We ran r2SCAN meta-GGA on tetragonal LaMgSn$_6$ (P4/mmm) and found that its absorption cross section per unit volume of a small sphere in water from 400 to 700 nm is 10 μm²/μm³ and its absorption cross section per unit volume of a small sphere in water from 700 to 1350 nm is 2.3 μm²/μm³.

We ran r2SCAN meta-GGA on triclinic Cu$_2$Au$_{13}$ (P$\bar{1}$) and found that its volume is 16.8 Å³ per atom.